DFT results

Q: What does MACE-MPA-0 (machine-learned potential) give for the (11-20) surface plane of BaZnSn intermetallic (P6<sub>3</sub>/mmc) (9.3 Å film)?
A: The γ<sub>surf</sub> is 0.62 J m⁻².

Q: What does PBEsol+DMFT give for Sb substituting for Al in B2 RuAl (Pm-3m) (12.5% Sb)?
A: The largest paramagnetic-state d-shell local moment at long times is 0.078 Bohr magnetons and the maximum instantaneous local moment of a d shell is 1.394 Bohr magnetons.

Task: estimate the GGA-PBEsol result for Hf<sub>2</sub>N<sub>2</sub>Se (11-20) (P6<sub>3</sub>/mmc) (7.2 Å film).
Answer: γ<sub>surf</sub> 1.49 J m⁻²

Q: What does GGA-PBEsol give for barium gold antimonide (Ba<sub>2</sub>AuSb) (P4/mmm)?
A: The N(E) within ~0.4 eV of E<sub>F</sub> is 0.388 states/eV per atom, the polycrystalline shear modulus in the Voigt-Reuss-Hill approximation is 18.99 GPa, the VRH Young's modulus is 48.53 GPa, the elastic stiffness coefficient c<sub>11</sub> is 60.23 GPa, the elastic stiffness coefficient c<sub>12</sub> is 20.06 GPa and the elastic stiffness coefficient c<sub>13</sub> is 27.15 GPa.